Crystal; Symmetry; Theory; Electronic density of states near the Fermi level (within about 0.4 eV) [states/eV per atom]
Au2In3; P-3m1, #164; DFT-PBEsol; 0.358
Cu3In; Pm-3m, #221; DFT-PBEsol; 0.291